Simulation summary

Calculations on GaBF4 [Pnma] with r2SCAN yield a NN B–F separation of 1.39 angstrom and a NN Ga–F separation of 2.52 angstrom.